First-principles data

Mg3Ga2Se6 (space group No. 5), V_Mg^{×}
functional: r2SCAN+rVV10
vacancy-induced Δμ_tot: 2 Bohr magnetons

Sr2CaUO6 (space group No. 14), V_O^{×}
functional: DFT-r2SCAN
vacancy-induced Δμ_tot: 2 Bohr magnetons

ScAsS (space group No. 129), V_Sc^{×}
functional: DFT-r2SCAN
vacancy-induced Δμ_tot: 0.00 Bohr magnetons

ScTa3C4 (space group No. 65), V_C^{×}
functional: DFT-r2SCAN
vacancy-induced Δμ_tot: 0.00 Bohr magnetons

Ba4Ir2O9 (space group P-62m), neutral O vacancy
functional: DFT-r2SCAN
vacancy-induced Δμ_tot: 0.92 Bohr magnetons

Hg2CdSe3 (space group Cc), neutral Se vacancy
functional: r2SCAN+rVV10
vacancy-induced Δμ_tot: 0.00 Bohr magnetons

In2Se5 (space group No. 12), V_Se^{×}
functional: r2SCAN+rVV10
vacancy-induced Δμ_tot: 0.00 Bohr magnetons

ordered MgSn0.5Ge0.5N2 (space group No. 31), V_N^{×}
functional: r2SCAN+rVV10
vacancy-induced Δμ_tot: 1 Bohr magnetons

lanthanum heptatantalate (space group No. 188), V_O^{×}
functional: DFT-r2SCAN
vacancy-induced Δμ_tot: 0.00 Bohr magnetons

KCu2S3 (space group P21/c), neutral Cu vacancy
functional: DFT-r2SCAN
vacancy-induced Δμ_tot: 0.00 Bohr magnetons

YAgTe2 (space group No. 156), V_Te^{×}
functional: r2SCAN+rVV10
vacancy-induced Δμ_tot: 0.00 Bohr magnetons

Mn2FeCr3O8 (space group No. 166), V_O^{×}
functional: r2SCAN+U
vacancy-induced Δμ_tot: 0.00 Bohr magnetons

La8Ge3Te4S (space group R-3m), neutral Te vacancy
functional: r2SCAN+rVV10
vacancy-induced Δμ_tot: 0.00 Bohr magnetons

TiMoN2 (space group Pmmn), neutral N vacancy
functional: DFT-r2SCAN
vacancy-induced Δμ_tot: 0.00 Bohr magnetons

Ca3Sn2O7 (space group No. 36), V_O^{×}
functional: DFT-r2SCAN
vacancy-induced Δμ_tot: 0.00 Bohr magnetons

Ag2O3 (space group Fdd2), neutral O vacancy
functional: DFT-r2SCAN
vacancy-induced Δμ_tot: 0.00 Bohr magnetons

LiPa3O8 (space group Pm-3m), neutral O vacancy
functional: DFT-r2SCAN
vacancy-induced Δμ_tot: 1.78 Bohr magnetons

SmNbO4 (space group C2/c), neutral O vacancy
functional: DFT-r2SCAN
remark: 4f moments left out
vacancy-induced Δμ_tot: 0.00 Bohr magnetons

Ca2Ag3 (space group No. 64), V_Ca^{×}
functional: DFT-r2SCAN
vacancy-induced Δμ_tot: 0.00 Bohr magnetons

Zr5TaN6 (space group C2/m), neutral N vacancy
functional: DFT-r2SCAN
vacancy-induced Δμ_tot: 0.00 Bohr magnetons

Ca3Co2Ge3O12 (space group No. 230), V_O^{×}
functional: r2SCAN+U
vacancy-induced Δμ_tot: 2 Bohr magnetons

lanthanum calcium oxyborate (space group No. 8), V_La^{×}
functional: DFT-r2SCAN
vacancy-induced Δμ_tot: 1 Bohr magnetons

Zr6ON (space group No. 148), V_N^{×}
functional: DFT-r2SCAN
vacancy-induced Δμ_tot: 0.00 Bohr magnetons

Li2TiVO5 (space group No. 129), v_Ti^{×}
functional: r2SCAN+U
vacancy-induced Δμ_tot: 0.00 Bohr magnetons

beta-dicalcium silicate (space group No. 14), V_O^{×}
functional: DFT-r2SCAN
vacancy-induced Δμ_tot: 0.00 Bohr magnetons

AgAuTeS3 (space group P21/m), neutral S vacancy
functional: DFT-r2SCAN
vacancy-induced Δμ_tot: 0.00 Bohr magnetons

Li3MnO3 (space group No. 136), V_Li^{×}
functional: DFT-r2SCAN
vacancy-induced Δμ_tot: 1 Bohr magnetons

Zr15N16 (space group P-1), neutral N vacancy
functional: DFT-r2SCAN
vacancy-induced Δμ_tot: 0.00 Bohr magnetons

Cd4BeSe5 (space group I-4), neutral Cd vacancy
functional: r2SCAN+rVV10
vacancy-induced Δμ_tot: 0.00 Bohr magnetons

Ba3W2O9 (space group R-3c), neutral O vacancy
functional: DFT-r2SCAN
vacancy-induced Δμ_tot: 0.00 Bohr magnetons

CaBe2N2 (space group No. 164), V_N^{×}
functional: DFT-r2SCAN
vacancy-induced Δμ_tot: 0.00 Bohr magnetons

PrIr2Sb2 (space group P4/nmm), neutral Pr vacancy
functional: DFT-r2SCAN
remark: 4f moments left out
vacancy-induced Δμ_tot: 0.00 Bohr magnetons